Calculated properties

B3LYP-D4/C-PCM with 12 explicit outer waters predicts that [Pd(HSO4)(H2O)3]+ in aqueous media (square planar, singlet, ligand bound by 1 sulfuryl O, protonated at sulfuryl O; ligand, in any protonation state: sulfate) (remark: a species often fell apart among outer waters) has an average Pd–O bond length to the ligand's sulfuryl O atoms of 2.035 Å, a mean Pd–O(H2O) bond length of 2.041 Å, a number of hydrogen bonds accepted from the solute by outer-shell water molecules of 6 and a number of HOH···solute hydrogen bonds from the outer waters of 4.
r2SCAN gives an O atom (bonded to 3 In; 2.86 Å from the defect) at interstitial H (charge -1; as H on metal; nearest metals In at 1.8 Å, In at 2.0 Å, In at 3.1 Å, In at 3.2 Å and In at 3.2 Å) in In2O3 in the amorphous state (remark: such values missed their lab check; a learned potential made the glass; usually not the lowest form at this charge) a ¹⁷O quadrupole coupling constant (C_Q) of 5.55 MHz and an asymmetry parameter η of the electric field gradient tensor of 0.22.
RPBE predicts that Ni(111) with its surface lattice biaxially compressed by 3% has an ε_d (surface-layer Ni, E_F = 0) of -1.49 eV.
PBEsol (partly with r2SCAN force constants) + T-matrix gives the phosphorus monovacancy (V_P) in zinc-blende InP (net charge +1 e) (remark: not checked against measurements; the defect's scattering is probably a little low; a charged defect's resonance can depend on the cell's size; a lower structure may have been missed; this charge state may not be the stable one; rough, as an atom is too loosely held to be harmonic) a lowest phonon scattering resonance frequency (sharp or broad) from phase-shift analysis of 0.85 THz.
binary-encounter-Bethe (BEB) theory on G0W0 levels//ωB97X-D3(BJ) predicts that gaseous RuO2 (name: ruthenium dioxide) (remark: not checked against measurements) has a k_iz (Maxwellian, T_e = 2 eV) of 2e-16 m³/s, a k_iz (Maxwellian, T_e = 3 eV) of 1.7e-15 m³/s, a k_iz (Maxwellian, T_e = 5 eV) of 1.1e-14 m³/s and a k_iz (Maxwellian, T_e = 10 eV) of 5.8e-14 m³/s.
LC-ωPBE-D3(BJ)/SMD//B3LYP-D4 predicts that Si-N bond scission by aqueous H3PO4 in Si(NH2)2F-NHSiH3 (a model cluster for Si3N4) (6 extra explicit H2O, [etchant] = 1 M, associative pathway) (remark: this method missed its lab check) has a Gibbs free energy of association of the separated reactants into the reactant complex at 25 °C of 10.2 kJ mol⁻¹, a first transition-state free energy referenced to the reactants at infinite separation (silicon–oxygen bond formation, 25 °C) of 10.8 kJ mol⁻¹, a free energy of intermediate 1 (adduct) at 25 °C with respect to the separated reactants of -36.0 kJ mol⁻¹, a Gibbs free energy change from the isolated reactants to the second transition state (hydrogen transfer) at 25 °C of -29.4 kJ mol⁻¹, a Gibbs free energy of the second intermediate (adduct) relative to the separated reactants at 25 °C of -62.4 kJ mol⁻¹ and a free energy of the Si–O bond-forming transition state TS3 relative to the isolated reactants at 25 °C of -32.7 kJ mol⁻¹.
r2SCAN+rVV10 gives the reaction O-H* + Sn(hmds)2 → O-Sn(hmds)* + SiMe3(NHSiMe3) (first ligand exchange; hmds = bis(trimethylsilyl)amido) on rutile SnO2(110), hydroxylated with 4.7 terminal OH/nm² and 4.7 bridging OH/nm² (1.29 nm² surface cell) (remark: not checked against measurements; sensitive to the slab's thickness) an E_ads before reaction (negative = bound) of -1.26 eV and a ΔE_rxn from the separated reactants to the separated products, at the most favourable site found of -1.69 eV.
a mean-field microkinetic model on optB88-vdW//rev-vdW-DF2 (worse than guessing on published processes) gives the thermal ALD recipe for Pt on Pt(111) (Pt(acac)2 dose, purge, H2O2 dose, purge) (doses: 10 Pa for 2 s then 100 Pa for 10 s, with 5 s purges, acac: acetylacetonate) (remark: this model missed its lab check; the model has no sink for the precursor's carbon, so any that stays limits growth; saturation is unsure, as dense layers rebuild the surface; self-limited growth) a net GPC (Pt, 300 °C) of 4.8 atoms/nm².